First-principles data

r2SCAN gives cubic Pd3In intermetallic (space group Pm-3m, No. 221) a density ρ of 11.27 g/cm3, a cohesive energy of 4.15 eV per atom and a total density of states (TDOS) at E_F of 0.747 per eV per atom.
r2SCAN gives cubic Li4ScF7 (lithium scandium fluoride) (space group F-43m, No. 216) a net spin moment of 0.00 μ_B/atom.